Q: What does HSE06 hybrid DFT give for Ga2 Rh3 Zn1 in P4/mmm?
A: The volume is 13 Å^3/atom.

Q: What does r2SCAN meta-GGA give for Cu1 In1 Pt2 in I4/mmm?
A: The volume is 15 Å^3/atom.

Task: estimate the optB86b-vdW result for F6 Li2 Si1 in P-31m.
Answer: volume 9 Å^3/atom

Task: estimate the SevenNet-0 (machine-learned potential) result for Sr3AsBi in Pmmn.
Answer: volume 37 Å^3/atom